We ran PBEsol on Mg6 O8 Pb1 in No. 225 (remark: without LO-TO splitting) and found that its highest zone-center phonon frequency is 575 cm⁻¹.
We ran PET-OMat-S (machine-learned potential) on Al4 Pd2 Zn1 in No. 65 (remark: without LO-TO splitting) and found that its highest zone-center phonon frequency is 319 cm⁻¹.
When Hg1 Se1 Te3 Zn3 in No. 25 is calculated with r2SCAN+D3(BJ)-ATM (remark: without LO-TO splitting), the highest zone-center phonon frequency is 196 cm⁻¹.
When C2 Mg1 Sn1 Ti4 in No. 187 is calculated with PET-OMat-S (machine-learned potential) (remark: without LO-TO splitting), the highest zone-center phonon frequency is 623 cm⁻¹.
When Pb2 Pd1 in No. 140 is calculated with HSE06 (remark: without LO-TO splitting), the highest zone-center phonon frequency is 141 cm⁻¹.
We ran MACE-MPA-0 (machine-learned potential) on Cu1 Te4 Zn3 in No. 215 (+1% biaxial strain in the (110) plane) (remark: without LO-TO splitting) and found that its highest zone-center phonon frequency is 162 cm⁻¹.
When Cs2Rb2BeAsP in R3m (+0.75% biaxial strain in the (0001) plane) is calculated with r2SCAN+D3(BJ)-ATM (remark: without LO-TO splitting), the highest zone-center phonon frequency is 836 cm⁻¹.
We ran r²SCAN on As2 Be1 K3 Rb1 in No. 160 (remark: without LO-TO splitting) and found that its highest zone-center phonon frequency is 786 cm⁻¹.
We ran EAM (force field) on Mg2 Ti3 in No. 166 (-2.4% biaxial strain in the (0001) plane, other dimensions held) (remark: without LO-TO splitting) and found that its highest zone-center phonon frequency is 358 cm⁻¹.
We ran rVV10 on Mo1 S4 Zr1 in No. 59 (remark: without LO-TO splitting) and found that its highest zone-center phonon frequency is 369 cm⁻¹.
We ran r²SCAN on hcp Co in P63/mmc (+1.5% shear strain between [1-100] and [0001]) (remark: without LO-TO splitting) and found that its highest zone-center phonon frequency is 120 cm⁻¹.
We ran HSE06 on Ir1 Ni1 Sn4 in No. 166 (remark: without LO-TO splitting) and found that its highest zone-center phonon frequency is 183 cm⁻¹.